Ca3Mg4 [I4/mmm], (101) surface, 3.7 Å film by WC => N(E) within ~0.2 eV of EF 0.807 states/eV per atom
(001)-oriented orthorhombic TiAu2Zn2 surface [Cmcm], film thickness 8.6 Å by DFT (r2SCAN) => γ_surf 1.33 J m⁻²
Y8Ge5S [I-4], neutral Y vacancy (3-fold site), 28-atom cell, from the pure elements by DFT (r2SCAN) => formation enthalpy 1.70 eV
Ga5Al3As7Sb [Pm], In substituting for Al (site 1 of 3), 1 in 6 by MS-PBEl (remark: doubtful: it includes the strain energy of another functional's geometry) => energy of substitution 0.75 eV
trigonal Cu2HfAs2 [P-3m1], sulfur substitutional on arsenic, on 1 of 18 sublattice sites by WC => N(E) within ~0.4 eV of EF 0.268 states/eV per atom
Sr2Pt3InGe4 [P-4m2], neutral Sr vacancy, 30-atom cell by HSE12 => N(E) within ~0.4 eV of EF 0.335 states/eV per atom
rhombohedral Y8Ge3PS4 [R-3m], neutral sulfur on the germanium site, 32-atom simulation cell, with respect to the elemental phases by DFT (PBEsol) => formation enthalpy -2.69 eV
orthorhombic Sc3In2GaN6 [Amm2], neutral missing scandium atom (site 3 of 3), 24 atoms/cell by DFT (r2SCAN) (remark: doubtful: the moment doesn't fit the electron count, so bands are partly filled on this k-mesh) => calculated max. energy gap near EF 0.366 eV, calculated energy separation between the highest filled and lowest empty states 0.000 eV
HfZr2TiS8 [Pm], sheet, 2 layers by r²SCAN+D3(BJ) => valence band maximum below the vacuum level 6.57 eV
(110)-oriented tetragonal TaO2 surface [I41/a], film thickness 6.8 Å by hybrid DFT (HSE06) => valence band maximum below the vacuum level 4.68 eV
monoclinic Mg4NiO5 [C2/m] by DFT (r2SCAN) => ΔHf -2.61 eV atom⁻¹
rhombohedral SrRu2IrGa4 [R-3m] by hybrid DFT (HSE06) => N(E) within ~0.4 eV of EF 0.389 states/eV per atom
orthorhombic Sc4AsTe3 [Cmmm] by hybrid DFT (HSE06) => N(E) within ~0.4 eV of EF 0.430 states/eV per atom
tetragonal NpAsS [P4/nmm], neutral sulfur on the arsenic site, 24 atoms/cell by DFT (PBEsol) (remark: doubtful) => net magnetic moment of the simulation cell (spin only) 28.47 Bohr magnetons
tetragonal TaMoWAl [I4/mmm] by DFT (r2SCAN) => isotropic aggregate VS 2.236 km/s, Debye temperature from elastic wave velocities 296.2 K
(10-10)-oriented rhombohedral YSc3Ni4 surface [R-3m], film thickness 3.8 Å by DFT (r2SCAN) => E_vac − EF 2.65 eV